Computed values

When Mo2Fe2IrPt2 [I4/mmm] is calculated with r²SCAN, the calculated density is 14.68 g/cm3, the energy relative to competing phases is 45 meV atom⁻¹, the cohesive energy (E_coh) is 5.84 eV/atom and the total DOS at the Fermi energy is 0.62 per eV per atom.
We ran r²SCAN on FeAlGe2 [Pmma] and found that its calculated density is 5.11 g/cm3, its energy relative to competing phases is 178 meV atom⁻¹, its cohesive energy (E_coh) is 3.95 eV/atom and its total DOS at the Fermi energy is 0.40 per eV per atom.
When cubic Be6 Cu20 Si1 [Fm-3m, No. 225] is calculated with r²SCAN, the calculated density is 7.69 g/cm3, the energy relative to competing phases is 63 meV atom⁻¹, the cohesive energy (E_coh) is 3.90 eV/atom and the total DOS at the Fermi energy is 0.24 per eV per atom.
When tetragonal I6 Ta1 V1 [P42/m, No. 84] is calculated with r2SCAN+U+rVV10, the calculated density is 5.40 g/cm3.
We ran r2SCAN+rVV10 on SrGe6 [R-3m] and found that its calculated density is 5.21 g/cm3, its energy relative to competing phases is 43 meV atom⁻¹, its cohesive energy (E_coh) is 3.97 eV/atom and its total DOS at the Fermi energy is 0.03 per eV per atom.
We ran r²SCAN on tetragonal Fe2 Mn1 Pd1 [P4/mmm, No. 123] and found that its calculated density is 8.41 g/cm3, its energy relative to competing phases is 127 meV atom⁻¹, its cohesive energy (E_coh) is 4.31 eV/atom and its total DOS at the Fermi energy is 0.34 per eV per atom.
When orthorhombic O2 P2 Sr5 [Ima2, No. 46] is calculated with r2SCAN+rVV10, the calculated density is 3.82 g/cm3, the energy relative to competing phases is 47 meV atom⁻¹ and the cohesive energy (E_coh) is 4.54 eV/atom.
We ran r²SCAN on Y3CuO5 [P31m] and found that its calculated density is 4.96 g/cm3, its energy relative to competing phases is 86 meV atom⁻¹ and its cohesive energy (E_coh) is 6.61 eV/atom.
We ran r2SCAN+rVV10 on tetragonal Cr1 O4 Os1 [I41md, No. 109] and found that its calculated density is 8.31 g/cm3, its energy relative to competing phases is 7 meV atom⁻¹ and its cohesive energy (E_coh) is 5.68 eV/atom.
When triclinic Ag3 Ga1 O5 Sn1 [P-1, No. 2] (no spin) is calculated with r2SCAN+rVV10, the calculated density is 7.40 g/cm3 and the cohesive energy (E_coh) is 4.22 eV/atom.
We ran r2SCAN+rVV10 on tetragonal Ir1 O7 Ru2 [P42/mmc, No. 131] and found that its calculated density is 7.71 g/cm3, its energy relative to competing phases is 282 meV atom⁻¹, its cohesive energy (E_coh) is 4.87 eV/atom and its total DOS at the Fermi energy is 0.36 per eV per atom.
When SrNbO2 [Immm] is calculated with r²SCAN, the calculated density is 5.90 g/cm3, the energy relative to competing phases is 187 meV atom⁻¹ and the cohesive energy (E_coh) is 5.98 eV/atom.
We ran r²SCAN on In3WO6 [P2/m] and found that its calculated density is 6.44 g/cm3, its energy relative to competing phases is 31 meV atom⁻¹, its cohesive energy (E_coh) is 5.06 eV/atom and its total DOS at the Fermi energy is 0.03 per eV per atom.
We ran r²SCAN on Al2WO6 [P42/mnm] and found that its calculated density is 6.41 g/cm3, its energy relative to competing phases is 11 meV atom⁻¹ and its cohesive energy (E_coh) is 6.42 eV/atom.
When Lu2ZnO4 [P63/mmc] is calculated with r²SCAN, the calculated density is 8.55 g/cm3, the energy relative to competing phases is 247 meV atom⁻¹ and the cohesive energy (E_coh) is 6.05 eV/atom.
When orthorhombic O3 Pd2 [Cmmm, No. 65] is calculated with r²SCAN, the calculated density is 7.62 g/cm3, the cohesive energy (E_coh) is 3.85 eV/atom and the total DOS at the Fermi energy is 0.296 per eV per atom.